Within DFT (r2SCAN), CoZn [P4/mmm] is found to have a volume of 12.1 Å³ per atom. Be$_{8}$CuNi$_{4}$ [R$\bar{3}$m] was studied in DFT (r2SCAN), where its volume equals 8.7 Å³ per atom. K$_{2}$O$_{3}$Sn$_{2}$ [Pmmn] was studied in r²SCAN+rVV10, where its shear modulus equals 23 GPa and its Young's modulus equals 54 GPa. GeSi4S6 [F-43m] was studied in DFT (r2SCAN), where its net moment equals 0.00 μB per atom. Within DFT (r2SCAN), MgNOTi [P4/mmm] is found to have a density of 4.44 g/cm³, an energy above competing phases of 204 meV/atom, a cohesive energy of 5.76 eV/atom and a states at Fermi level of 0.34 per eV per atom. Within r²SCAN+U, Ca4MgO5 [C2/m] (no spin) is found to have a volume of 12.9 Å³ per atom. LiCu6In3Hf2O12 [P-31m] was studied in DFT (r2SCAN), where its energy of formation equals -1.82 eV per atom. Within DFT-PBEsol, ScHfN2 [P4/mmm] is found to have a resistivity at 300 K of 9.0 μΩ cm.